DFT results

At the HSE06 ΔSCF on r2SCAN+rVV10 geometries level, a C atom (in CH4GaO; bonded to 3 H and Ga) of the adsorbed product of the step O-GaMe2* + H2O → O-GaMe(OH)* + CH4 (earlier: GaMe3 binds at O-H and loses Me as CH4) on α-cristobalite SiO2(101) with 4.9 single silanols per nm² (coverage 0.61 per nm²) (remark: its lab check passed, but had no case like this; the product may have lower forms) shows a C 1s BE (vs. E_vac of the adsorbate-free surface, one-point calibration to experiment) of 290.04 eV.